crystal  space group  system  functional  remark  result
amorphous phase of In-Ga-Zn-O with 1:1:2 cation stoichiometry  -  Ga atom (bonded to 4 O; 3.18 Å from the defect) at two interstitial H from a split H2 (charge 0; as one H on metal and a hydroxyl; the metals nearest to either H are Zn at 1.6 Å, Zn at 2.5 Å, In at 2.6 Å, In at 2.6 Å and In at 2.8 Å)  HSE06 on r2SCAN geometries  such values missed their lab check; a learned potential made the glass  quadrupole coupling C_Q of ⁷¹Ga 23.5 MHz
amorphous phase of In-Ga-Zn-O with 5:1:6 cation stoichiometry  -  O atom (neighbours Ga at 1.86 Å (which has 4 O), Zn at 2.01 Å (4 O), Zn at 2.04 Å (4 O), In at 2.23 Å (4 O); 3.32 Å from the defect) at an O vacancy with one H 3.3 Å away (charge -1; as H on metal; the missing O was bonded to 2 In and 2 Zn; the metals nearest to the vacant site are In at 1.6 Å, Zn at 1.8 Å, Zn at 2.0 Å, Zn at 2.3 Å and Zn at 3.6 Å)  LAK on r2SCAN geometries  such values missed their lab check; a learned potential made the glass; it may ionize in a larger cell; metals trap two of the electrons, and in HSE06 such forms are almost never as stable as charge +1; the sign means little, as η is near 1  quadrupole coupling C_Q of ¹⁷O -2.01 MHz; field-gradient asymmetry η 0.78
polar orthorhombic (Pca21) ZrO2 with Ba on 3.12% of the cation sites and Ta on 6.25% of the cation sites  -  stress-free, one quasi-random Zr29Ta2BaO64 cell, uniform polarization reversal through the tetragonal structure  DFT (PBEsol)  not checked against measurements  switching barrier 43.4 meV per formula unit; energy of the reversed state relative to the start, with the dopants left in place -5.7 meV per formula unit; spontaneous polarization (half the charge switched along c) 54.2 μC/cm²
reaction 2 Co(iPr-amd)2(g) + SiHCl3(g) + H2(g) → Co2Si(s) + 3 HiPr-amd(g) + CH3CH(CH3)NCCH2(g) + CH3CN(g) + 1/2 C2H4(g) + 3 HCl(g)  -  HiPr-amd: N,N'-diisopropylacetamidine, iPr-amd: N,N'-diisopropylacetamidinate  r2SCAN+rVV10//rev-vdW-DF2  this method missed its lab check, putting depositions too far uphill  electronic reaction energy 3.00 eV; reaction free energy with each gas at 1 bar (200 °C) -1.05 eV; reaction free energy with each gas at 1 bar (300 °C) -1.83 eV; reaction free energy with each gas at 1 bar (400 °C) -2.62 eV
ZB Al0.67Sc0.33N:Hf,C (2.08% of cations replaced by Hf, 2.08% of anions by C)  -  fully relaxed, single Al31Sc16HfCN47 SQS  DFT-LDA  not checked against measurements  lattice constant a 4.511 Å
amorphous Ga-Zn oxide (Ga:Zn = 2:1)  -  O atom (neighbours Ga at 1.88 Å (which has 4 O), Ga at 1.91 Å (4 O), Zn at 1.93 Å (3 O); 2.98 Å from the defect) at an O vacancy (charge +2; the missing O was bonded to 2 Ga and 1 Zn; nearest metals Zn at 2.6 Å, Zn at 3.0 Å, Ga at 3.1 Å, Ga at 3.2 Å and Ga at 3.6 Å)  r2SCAN with a full core hole  such values missed their lab check; a learned potential made the glass  shift of the onset of the O K-edge absorption (relative to the same atom without the defect) 0.40 eV; shift of the centroid of the O K-edge absorption (relative to the same atom without the defect) -0.02 eV
beta-Si3N4  P6_3/m  Ti on the Si site adjacent to Mg on the Si site (TiSi–MgSi), total magnetic moment 0 μB for q = 0 and 1 μB for q = -1, metastable configuration at q = -1  r2SCAN meta-GGA  the spin is unsure; such energies were too low in their lab check  vertical emission energy if radiative (electron capture at charge 0) 1.60 eV; vertical photoionization energy (hole release from charge 0) 3.39 eV
Ga7AlAs8  F-43m  C on As's site, an ordered alloy, on the 16e site with 1 Al + 3 Ga neighbours at a mean 2.45 Å, in the growth that favours it most, with chemical potentials relative to the elements of 0 eV for C and -0.86 eV for As  r2SCAN with HSE06 band edges  not checked against measurements  formation energy with Fermi level at valence band top (charge -1) 2.11 eV; formation energy with Fermi level in mid gap 1.37 eV
the reaction MoH* + H* → Mo* + H2* on Mo/Si-terminated tetragonal MoSi2(110)  -  -  optB88-vdW//rev-vdW-DF2  this method puts whole depositions too far uphill  reaction energy (each species adsorbed separately) 0.18 eV
TiSi2O6 in the amorphous state  -  one NO molecule, at one cell's bottleneck, in a ring of 3 Ti, 4 Si and 7 O atoms, centred 2.12 Å from the nearest atom of the undisturbed glass, closest contact O to O 2.47 Å  r2SCAN on r2SCAN+rVV10 geometries  not checked against measurements; a learned potential made the glass; the search can miss sites where the gas takes an electron or reacts; the top is approximate, as no saddle converged  barrier to permeation (highest point of the easiest path through the glass, relative to the free gas) 1.06 eV; barrier to diffusion (highest point of the easiest path through the glass, relative to the lowest site) 1.27 eV
missing oxygen atom near the interface of o-Hf0.5Zr0.5O2(100) on a-Al2O3  -  5.1 Å from interface 2 in a-Al2O3, coordinated by 3 Al  HSE06 hybrid DFT  one site in one model; a metastable level; a lower structure may be missing; this method missed its lab check; includes rebonding  vertical level above valence band of orthorhombic Hf0.5Zr0.5O2 (charge +1 to +2) 0.99 eV; relaxation energy after the vertical transition (charge +1 to +2) 2.43 eV; mass-weighted displacement ΔQ between the charge states (+2/+1) 9.7 amu^½ Å
an O vacancy near the interface of amorphous Y2O3 on amorphous SiO2  -  1.3 Å into the amorphous Y2O3 from interface 1, at a site bonded to 4 Y, Fermi level at the VBM of amorphous Y2O3, against O2 molecules  HISS  one site in one model; not checked against measurements  formation energy (charge +1) 2.29 eV; formation energy (charge 0) 7.10 eV
rhombohedral GaInZnO4  R3m  Ce on the Ga site (CeGa), ordered model, q = +1  HSE06 (partly with r2SCAN force constants) + T-matrix  not checked against measurements; the defect's scattering is probably a little low; a charged defect's resonance can depend on the cell's size; the real, disordered material conducts heat much less well  lowest resonant phonon-scattering frequency (sharp or broad, from the scattering phase shifts) 2.3 THz
the reaction NiCl2(g) + 1/4 Si2H6(g) → Ni(s) + 1/2 SiCl4(g) + 3/4 H2(g)  -  -  ωB97M-V with measured sublimation enthalpies  this method missed its lab check  reaction enthalpy at 298 K -2.90 eV
amorphous SiO2 with an amorphous HfO2 overlayer  -  O atom (bonded to 1 Si at 1.64 Å and 2 Hf at 2.30 to 2.31 Å; 3.3 Å from the defect's centre; 0.9 Å into the amorphous HfO2 from the interface) at interstitial H (charge +1; 0.9 Å into the amorphous SiO2 from the interface) in a stack  HSE06 ΔSCF  atoms' shifts narrowly missed their lab check; one small model of the interface  core-level O 1s binding-energy shift (relative to the same atom without the defect) 0.25 eV
cubic Au  Fm-3m  vacancy-assisted Ti migration, replacing gold, with a gold-site vacancy as its partner  RPBE on r2SCAN geometries  not checked against measurements; a moment differs between the k-meshes  solute-vacancy binding energy (positive if they attract) 0.04 eV
θ-Al2O3  -  interstitial H (H(i)), charge +1, Cs symmetry, local vibrational mode: the 2nd highest of 2, a bend or wag of H across its bond to O  r2SCAN meta-GGA  -  isotope shift of the harmonic wavenumber (¹⁸O in place of ¹⁶O at an O 0.97 Å from the defect's H) -3.2 cm-1
short-circuited Pt(111)/wurtzite Al0.67Sc0.33N(0001)/Pt(111) capacitor  -  8 cation planes thick, ordered alloy with zigzag chains of the rarer cation, fcc Pt strained to fit the film, single domain, with In in place of all the outermost cations at its top interface, polarized away from the top interface, planes counted from the interface that the polarization points away from  r2SCAN+rVV10  not checked against measurements; an interface reacted  out-of-plane polar cation-anion offset in cation plane 7 0.49 Å; out-of-plane polar cation-anion offset in cation plane 8 0.54 Å
cubic Ta  Im-3m  N(i) diffusion, N in 4-fold Ta coordination at the rate-determining saddle point for three-dimensional diffusion  r2SCAN meta-GGA  rough, from a coarse k-mesh  relaxation volume 9.3 Å³
clean h-La2O3(0001)  -  reaction La* + 3 HCl(g) + PMe3(g) → La vacancy holding 3 H + LaCl3(PMe3)(g) at a top La atom (originally bonded to 6 O), 1.20 nm² surface cell  r2SCAN+rVV10  not checked against measurements  overall reaction energy per atom removed -2.29 eV
GaN  -  interstitial H adjacent to Ca on the Ga site (H(i)–Ca(Ga)), charge +1, spin 1/2, about C1 symmetry, nucleus: Ga with 4 N at 1.93 to 1.95 Å, 4.69 Å from the atom with the most spin  HSE06 hybrid DFT  -  net spin on the atom (in its Voronoi cell) 0.003 electrons; net s spin on the atom (in its PAW sphere) -0.001 electrons; net p spin on the atom (in its PAW sphere) 0.004 electrons; net d spin on the atom (in its PAW sphere) 0.002 electrons
gas-phase dissociative ionization e⁻ + BH(iPr)2 → B(iPr)2 + H⁺ + 2 e⁻  -  -  ωB97M-V//ωB97X-D3(BJ)  not checked against measurements  thermochemical threshold energy at 0 K 17.93 eV
ZrO2 (polar orthorhombic, No. 29) doped with Mg and W on 6.25% and 6.25% of the cation sites respectively  -  0 GPa, one Zr28Mg2W2O64 quasirandom supercell, lowest of the unconstrained ferroelectric switching paths found, 32 formula units  HSE06 on r2SCAN+rVV10 geometries  -  calculated band gap (at the transition state) 4.4 eV
reaction ScCp2Cl* → Sc(cyclo[CCHCHCHCH])CpCl* + H* on Al/Sc-terminated Al3Sc(111) precovered with 10.3 Sc per nm²  -  surface cell area 2.03 nm²  rev-vdW-DF2  the surface itself rearranges  C-H distance in the transition state (breaking bond) 1.33 Å; magnitude of the transition state's imaginary frequency (rigid slab) 245 cm-1; zero-point correction to the forward barrier -0.17 eV